Calculated properties

SrTiNi<sub>2</sub>As<sub>2</sub> in R3m, rhombohedral, lattice fixed to that of SrTiNi<sub>2</sub>Sb<sub>2</sub> by PBEsol => average DOS within approximately ±0.2 eV of the Fermi level 0.334 states/eV per atom
LiCrTe<sub>2</sub> in P-3m1, trigonal by AM05 => calculated E<sub>g</sub> 0.00 eV